DFT results

According to rev-vdW-DF2, atomic S on the Ru(10-15) stepped surface (S areal density 1.0 nm⁻², minimum-energy site) has a smallest of the three sulfur vibration frequencies in the rigid-lattice approximation of 144 cm-1, a wavenumber ν̃ of the second highest of three localised sulfur vibrations in a static lattice of 195 cm-1 and a frozen-host frequency of the hardest of the three vibrational modes of the sulfur atom of 276 cm-1.
According to DFT (r2SCAN), one sulfur atom introduced into the amorphous W2N structure (in one cell, at the most stable site, with nearby atoms W 2.35, W 2.37, W 2.47, W 2.49, W 2.53, N 2.62, N 2.66 Å away) (remark: a most stable site has a host atom moved to another place, and a lower one may have been missed; a learned potential made the glass) has a lowest of the three local vibrational mode (LVM) frequencies of S in the frozen host of 306 cm-1, a frozen-host S vibrational frequency ν_2 (second of three in ascending order) of 384 cm-1 and a S vib. freq. (highest of 3, fixed host) of 422 cm-1.
At the rev-vdW-DF2 level, S at a subsurface interstitial site of the Co/Si-terminated CoSi2(110) surface (1.2 S atoms/nm², lowest-energy site within 2.15 Å below the surface) (remark: metastable, as a structure with a displaced host atom lies over 1 eV lower) shows a smallest of the three sulfur vibration frequencies in the rigid-lattice approximation of 238 cm-1, a wavenumber ν̃ of the second highest of three localised sulfur vibrations in a static lattice of 348 cm-1 and a frozen-host frequency of the hardest of the three vibrational modes of the sulfur atom of 362 cm-1.
At the rev-vdW-DF2 level, subsurface S interstitial in W(100) (1.2 S nm⁻², minimum-energy site for 2.15 Å ≤ depth ≤ 4.3 Å) (remark: a host atom moved far off its site) shows a smallest of the three sulfur vibration frequencies in the rigid-lattice approximation of 318 cm-1, a wavenumber ν̃ of the second highest of three localised sulfur vibrations in a static lattice of 320 cm-1 and a frozen-host frequency of the hardest of the three vibrational modes of the sulfur atom of 464 cm-1.